r²SCAN with HSE06 band edges gives Br on N's site in Ta3N5 (Cmcm) (on the 8f site with 3 Ta neighbours at a mean 2.01 Å, with the pure elements as reservoirs) (remark: not converged with the cell's size; not checked against measurements) a formation energy with Fermi level in mid gap of 1.17 eV and a most stable charge with Fermi level in mid gap of 2 e.

HISS gives a Ge vacancy near the interface of SiO2 on relaxed Si0.75Ge0.25(001) (7.9 Å into the Si0.75Ge0.25 from interface 1, at a site bonded to 1 Ge + 3 Si) (remark: one site in one model; not converged with the cell's size; the same calculation in HSE06 missed its lab check) an effective correlation energy U (charge -1) of 0.65 eV and an effective correlation energy U (charge -2) of 0.46 eV.

PW6B95-D3(BJ)//ωB97X-D3(BJ) predicts that the gas-phase protolysis Rh(C2H4)2Cp + HCl → Rh(C2H4)2Cl + CpH (remark: the same calculation in ωB97M-V missed its lab check on activation energies; a lower saddle may exist) has an activation enthalpy at 298 K (from separated reactants, singlet path) of 93.6 kJ/mol.

HSE06 gives Ni2SrAs2 (#139) (relaxed using the r2SCAN functional) a product ρλ of resistivity and mean free path (constant mean free path, along a) of 10.3 ×10⁻¹⁶ Ω m², a product ρλ of resistivity and mean free path (constant mean free path, along c) of 21.1 ×10⁻¹⁶ Ω m² and a product ρλ of resistivity and mean free path (constant mean free path, from the conductivity's mean over directions) of 12.4 ×10⁻¹⁶ Ω m².

r²SCAN+rVV10 gives atomic Cl adsorbed on bare WC(0001), ending in W (adsorbate loading of 1.14 per nm²) (remark: this method missed its lab check) an adsorption energy (negative if bound) of -4.81 eV and an adsorption energy (against half a free Cl2 molecule) of -3.50 eV.

CCSD(T)//PBE0-D3(BJ) predicts that the gas-phase reaction BiH2(OSiMe3) → BiH + SiMe3(OH) (remark: not checked against measurements; spin-orbit coupling is treated only roughly) has a reaction enthalpy at 298 K of 8.8 kJ/mol.

PBEsol + transition-state theory with r²SCAN vibrations gives ZrSi (#63) (Si-rich by 0.2 at.%) (remark: the same calculation in r2SCAN missed its lab check on diffusion in compounds; a lower path may exist) a Arrhenius activation energy at 300 °C of the net-transport (not tracer) diffusivity of Si (along a) of 3.49 eV, a log10 of the net-transport (not tracer) diffusivity of Si in cm²/s at 100 °C (along a) of -53.2, a log10 of the net-transport (not tracer) diffusivity of Si in cm²/s at 300 °C (along a) of -36.8 and a log10 of the net-transport (not tracer) diffusivity of Si in cm²/s at 400 °C (along a) of -32.2.

optB88-vdW//rev-vdW-DF2 predicts that the reaction SiH2Br* → SiHBr* + H* on Si-terminated NbSi2(10-12) (remark: not checked against measurements) has a reaction energy (each species adsorbed separately) of -0.36 eV.

r²SCAN+rVV10 gives (0001)-oriented α-Al2O3 with 2.9 HF/nm² adsorbed on a previously adsorbate-free surface (simulation cell with a 1.37 nm² cross-section parallel to the surface) (remark: from a provisional projection) a mean ICOHP of the intact back bonds to O before the modification (surface Al bonded to 1 F of the added atoms) of -6.94 eV and a mean ICOHP of the intact back bonds to O after the modification (surface Al bonded to 1 F of the added atoms) of -5.76 eV.

DD-PBE0 gives N-doped amorphous In-Zn-O (one N_O, In:Zn = 1:1) (4-fold O site, pre-defect In–O distances 2.10/2.14/2.17/2.18 Å) (remark: a learned potential made the glass; not checked against measurements, and a related check on crystals missed; one site in one model) a transition level below conduction band (+1/-1) of 0.75 eV and a transition level above valence band (+1/-1) of 1.91 eV.

r²SCAN molecular dynamics predicts that a primary N recoil in Si3N4 (β-Si3N4 type, PKA site: off 3-fold axes, CN = 3 (Si), cell: 182 atoms, 0 K, recoil tilt from a bond (PKA→neighbor) ≈ 3°, angle to a bonded neighbor = 3°, to c = 90°, impact parameter b = 0.1 Å for Si at 1.7 Å along the recoil direction, E_PKA = 46.9 eV, one trajectory) has a number of vacant N sites left of 1, a number of vacant Si sites left of 0.00, a number of atoms left out of place (interstitial, shifted or on another element's site) of 2, a number of atoms that took a like atom's site of 0.00 and a final distance of the struck atom from its site of 0.0 Å.

r²SCAN gives a Rh-for-Ga substitution (Rh(Ga)) in GaN (spin magnetic moments of 2 and 3 μB in charge states 0 and -1, respectively) (remark: such barriers missed their lab check, and real ones can be far lower) a classical capture barrier from the configuration-coordinate curves (electron capture at charge 0) of 0.01 eV, a Marcus capture barrier (electron capture at charge 0) of 0.01 eV and a Marcus capture barrier (hole capture at charge -1) of 0.52 eV.

r²SCAN predicts that wurtzite GaN with Y on 33.3% of the cation sites ((0001) film at +2% biaxial strain, one quasi-random Ga32Y16N48 cell) (remark: not checked against measurements) has an electromechanical coupling kt² of 13.0 %.

ωB97X-D3(BJ) gives MoF6 + Zn(C2H5)2 → Mo(C2H5)F5 + Zn(C2H5)F (gas-phase ligand exchange) a Mo-F distance (reacting bond in the first reactant) of 1.82 Å, a Mo-F Mayer bond order (reacting bond in the first reactant) of 0.97, a Hirshfeld charge on the Mo in the first reactant of 1.15 e, a Zn-C distance (reacting bond in the second reactant) of 1.96 Å, a Zn-C Mayer bond order (reacting bond in the second reactant) of 0.97 and a Hirshfeld charge on the Zn in the second reactant of 0.48 e.

ωB97M-V//ωB97X-D3(BJ) gives gaseous Al(SiCl3)Cl2 (name: dichloro(trichlorosilyl)aluminium) (remark: not checked against measurements) a vertical ionization energy of 10.45 eV, an adiabatic ionization energy (the cation is rearranged) of 9.15 eV, a vertical electron affinity of 0.72 eV, an adiabatic electron affinity of 1.76 eV and an anion vertical detachment energy of 2.79 eV.

PBEsol on r²SCAN+rVV10 geometries gives perovskite SrTiO3 with 2 Y for Sr and 2 Al for Ti in 8 formula units (one quasi-random cell, stress-free, space group P1, pseudocubic axes a ≤ b ≤ c) (remark: not checked against measurements) a mean Born effective charge of Ti along a of 6.42 e, a mean Born effective charge of Ti along b of 6.58 e, a mean Born effective charge of Ti along c of 6.28 e, a mean Born effective charge of Al along a of 3.88 e, a mean Born effective charge of Al along b of 3.00 e and a mean Born effective charge of Al along c of 3.88 e.

PBE0-D3(BJ)//ωB97X-D3(BJ) predicts that the gas-phase dissociative electron attachment e⁻ + MoCl(PMe3) → Mo(PMe3)⁻ + Cl (remark: not checked against measurements) has a thermochemical threshold energy at 0 K of 4.97 eV.

r²SCAN gives an O atom (bonded to 1 In and 3 Zn; 2.83 Å from the defect) at an O vacancy holding one H (charge +1; as H on metal; the missing O was bonded to 2 In and 2 Zn; nearest metals Zn at 2.0 Å, Zn at 2.1 Å, In at 2.1 Å, In at 2.4 Å and Zn at 3.4 Å) in amorphous In-Zn oxide (In:Zn = 1:2) (remark: not checked against measurements; a learned potential made the glass; without the cell's charged background, about 0.2 eV higher per unit of positive charge; with the core hole its sign may differ) an initial-state O 1s binding-energy shift (relative to its element's mean in the defect-free film) of 0.49 eV and an initial-state O 1s binding-energy shift (relative to the same atom without the defect) of 0.07 eV.

HSE06 on r²SCAN geometries predicts that an In atom (bonded to 5 O at 2.05 to 2.39 Å) in a-InGaZnO4 cooled at a rate of 270 × 10¹² K/s (defect-free, melt-quenched sample 5) (remark: such values missed their lab check, which had only other elements; a learned potential made the glass) has a quadrupole coupling C_Q of ¹¹⁵In of 369 MHz.

rev-vdW-DF2 gives surface decomposition of SiBr2N(CH3)2* to SiBrN(CH3)2* + Br* on the Si termination of Mo3Si(110) (remark: not checked against measurements) a reaction energy (each species adsorbed separately) of -0.10 eV.

ωB97M-V//ωB97X-D3(BJ) predicts that gaseous LuH (name: lutetium monohydride) has a Lu 6s share of the orbital emptied by vertical ionization of 66 %, a H 1s share of the orbital emptied by vertical ionization of 14 %, a Lu 5d share of the orbital emptied by vertical ionization of 10 %, a share of the orbital emptied by vertical ionization that lies outside the free atoms' occupied shells of 10 % and a root-mean-square radius of the orbital emptied by vertical ionization of 2.0 Å.

scalar-relativistic ωB97M-V gives an isolated pair of neutral V and Rh atoms (lowest electronic state found, classical scattering by the repulsive part of the potential, by centre-of-mass energy) (remark: not checked against measurements) a momentum-transfer cross section (at 100 eV) of 3.64 Å², a momentum-transfer cross section (at 300 eV) of 2.37 Å², a momentum-transfer cross section (at 1000 eV) of 1.35 Å² and a momentum-transfer cross section (at 3000 eV) of 0.705 Å².

r²SCAN gives rhombohedral InGaZnO4 (R3m) with Nb substituting for 25% of the Zn (3.1×10²¹ dopants per cm³) (layered Ga/Zn ordering, periodically repeated neutral impurities, r2SCAN lattice of the pure host crystal, spin-orbit coupling not included) (remark: not checked against measurements; the valence band edge is ill-defined) a shift on doping of the lowest level into which the valence band edge splits (majority spin) of -2.238 eV, a spectral weight of the lowest level into which the valence band edge splits (majority spin) of 8 %, a shift on doping of the second-lowest level into which the valence band edge splits (majority spin) of -1.090 eV, a spectral weight of the second-lowest level into which the valence band edge splits (majority spin) of 18 %, a shift on doping of the third-lowest level into which the valence band edge splits (majority spin) of -0.910 eV and a spectral weight of the third-lowest level into which the valence band edge splits (majority spin) of 11 %.

HSE06 gives a Re-for-Si substitution (Re(Si)) in GeSi3 (#115) (chemically ordered alloy, 1c position with a first shell of 4 Si at a mean radius of 2.36 Å) (remark: this method missed its lab check) a highest stable charge of 0.00 e and a lowest stable charge of -1 e.

GGA-PBEsol predicts that NiAl (CsCl prototype), Σ5 (310)[001] symmetric tilt GB, Zr on Al site (solute concentration at the boundary of 1 atom/0.78 nm²) (remark: not checked against measurements) has a Rice-Wang change in the work of separation per solute atom (negative if embrittling) (solute left where the cleavage finds it) of 0.31 eV.

optB88-vdW//r²SCAN+rVV10 gives the reaction Ru(PhEt)(Et-chd) → Ru(PhEt)* + Et-chd (Ru(PhEt)(Et-chd) = (1-ethyl-1,4-cyclohexadiene)(ethylbenzene)ruthenium) on Cu2O(100) slab with 5.6 bridge-bonded OH per nm² (native Cu oxide model) (cell footprint 1.43 nm²) (remark: not checked against measurements) a reaction energy (from the separated reactants to the separated products) of 0.87 eV.

r²SCAN+rVV10 gives the reaction benzaldehyde → C7H6O* (in which the surface's O-Si bond parts) on a-SiO2 slab with 4.1 surface OH per nm² (cell footprint 1.45 nm²) (remark: one patch of a glass that a learned potential made; the slab has a lower form) a Bader charge of the reacting Si atom at the transition state of 3.35 e and a Bader charge of the reacting C atom at the transition state of 0.93 e.

r²SCAN predicts that TaN (#187) (structure type WC, shear plane (0001), shear direction [2-1-10], other σij = 0) has a strain normal to the plane (at 1.4% shear strain) of 0.0 %, a strain normal to the plane (at 3.5% shear strain) of 0.1 %, a strain normal to the plane (at 7% shear strain) of 0.2 %, a strain normal to the plane (at 10.5% shear strain) of 0.5 % and a strain normal to the plane (at 14% shear strain) of 0.9 %.

HSE06 on r²SCAN geometries gives an O atom (bonded to 2 In and 1 Ga at 1.84 to 2.14 Å) in amorphous In-Ga-Zn oxide (In:Ga:Zn = 5:1:3) (defect-free, quenched sample 2) (remark: such values missed their lab check; a learned potential made the glass) a quadrupole coupling C_Q of ¹⁷O of 5.67 MHz.

r²SCAN gives a Zn atom (bonded to 4 O; 3.67 Å from the defect) at interstitial H (charge -1; as H on metal; nearest metals In at 1.8 Å, In at 2.1 Å, Ga at 3.3 Å, Zn at 3.4 Å and In at 3.6 Å) in a-In–Ga–Zn–O with cation ratio In:Ga:Zn = 2:2:1 (remark: such values missed their lab check; a learned potential made the glass; usually not the lowest form at this charge) a quadrupole coupling C_Q of ⁶⁷Zn of 25.2 MHz and a field-gradient asymmetry η of 0.68.

transition-state theory on r²SCAN+rVV10 predicts that the reaction AsH3(g) + H* → AsH2* + H2(g) (exchange with a surface group; the molecule's H atom bonds to the surface group's H atom, and the rest of the molecule stays on the surface) at a surface P atom on H-covered GaP(001), 2×2 reconstructed (each dimer carrying one hydrogen atom, supercell area 1.18 nm²) (remark: not checked against measurements) has a log10 of the rate of crossing the barrier in s⁻¹ (from the gas at 1 Torr, per free site, 400 °C) of -5.7, a log10 of the rate of crossing the barrier in s⁻¹ (from the gas at 1 Torr, per free site, 550 °C) of -4.1, a log10 of the rate of crossing the barrier in s⁻¹ (from the gas at 1 Torr, per free site, 700 °C) of -3.0, a log10 of the rate constant of crossing the barrier in s⁻¹ (from the adsorbed state, 400 °C) of 2.2 and a log10 of the rate constant of crossing the barrier in s⁻¹ (from the adsorbed state, 550 °C) of 3.9.

B3LYP-D4/C-PCM predicts that TS3 (Si(OSiH3)F2-OSiH3 + HF, Si–O cleavage path, SiO2 cluster model, aq.) (2 further explicit waters, etchant at 1 mol/L, associative path; at this point: Si-O breaks) has a Si-O distance (bond to the leaving group) of 2.255 Å and a magnitude of the imaginary frequency of 152 cm-1.